First-principles data

We ran CCSD(T) with measured sublimation enthalpies on the reaction Ru(C6H6)(chd)(g) + 31/2 O2(g) → Ru(s) + 12 CO2(g) + 7 H2O(g) (chd: 1,3-cyclohexadiene) and found that its reaction enthalpy at 298 K is -69.58 eV.